Computed values

- AuCrS2 (#166): r2SCAN meta-GGA magnetic moment 0.75 μB/atom
- GeSi2 (P3m1), (11-20) surface, 3.9 Å film, hydrogen-capped: DFT (PBE) electron affinity 2.90 eV
- Sr2CoReO6 (I4/m), (100) surface, 5.6 Å film: DFT (PBE) (remark: not the ground state) surface energy 0.67 J/m2
- (11-20) CuPt-ordered In2PAs surface, 4.2 Å film: HSE06@PBE calculated smallest direct gap 2.341 eV
- SnSiO4 (#7), point defect O_i^{×}, 24-atom cell, from the pure elements: PBE+D3(BJ) (remark: doubtful: it includes the strain energy of another functional's geometry) formation energy 1.22 eV
- SiO2 (silicon(IV) oxide), slab cut parallel to the (001) plane, about 8 Å thick, with Hf for the outermost Si: DFT (PBE) electron affinity 1.54 eV
- (100) Cd5S3Te2 surface (#119), 6.6 Å film: PBE+D4 electron affinity 4.02 eV
- Ba2SrTi3O9 (#6), point defect Vac_Ba^{×}, 30-atom cell: HSE06 hybrid DFT calculated widest gap near the Fermi level 2.732 eV, calculated gap between filled and empty levels 0.000 eV, largest spin moment on one atom 0.416 μB
- (010) Cu2InAlO4 surface (#12), 4.6 Å film: DFT (PBEsol) surface energy 1.09 J/m2
- (11-20) PrHg2 surface (#191), 5.1 Å film: PET-OMat-S (machine-learned potential) (remark: not the ground state) surface energy 0.67 J/m2
- ZrTaAlC (#164), point defect Vac_Zr^{×}, 32-atom cell, from the pure elements: DFT (PBEsol) (remark: doubtful: it includes the strain energy of another functional's geometry) formation energy 5.99 eV
- (10-10) MgZn5O6 surface (#157), 14.6 Å film: HSE06@PBE calculated band gap 3.15 eV